Calculated properties

When interstitial H in amorphous Sn-Zn oxide (Sn:Zn = 1:2) (154-atom sample no. 1) is calculated with r2SCAN + transition-state theory (remark: a learned potential made the glass; not checked against measurements), the proton diffusivity relative to that of the deuteron at 100 °C is 1.8, the proton diffusivity relative to that of the deuteron at 200 °C is 1.8, the proton diffusivity relative to that of the deuteron at 300 °C is 1.7 and the proton diffusivity relative to that of the deuteron at 400 °C is 1.6. We ran r2SCAN + transition-state theory on low-density a-InGaZnO₄ (5.53 g/cm³) with interstitial H (S1 (168-atom structural model)) (remark: a learned potential made the glass; not checked against measurements) and found that its proton diffusivity relative to that of the deuteron at 100 °C is 1.9, its proton diffusivity relative to that of the deuteron at 200 °C is 1.5, its proton diffusivity relative to that of the deuteron at 300 °C is 1.4 and its proton diffusivity relative to that of the deuteron at 400 °C is 1.3. We ran r2SCAN + transition-state theory on H interstitial in amorphous In-Sn-O (In:Sn = 5:1) (S2 (155-atom structural model)) (remark: a learned potential made the glass; not checked against measurements) and found that its proton diffusivity relative to that of the deuteron at 100 °C is 1.8, its proton diffusivity relative to that of the deuteron at 200 °C is 1.6, its proton diffusivity relative to that of the deuteron at 300 °C is 1.5 and its proton diffusivity relative to that of the deuteron at 400 °C is 1.5.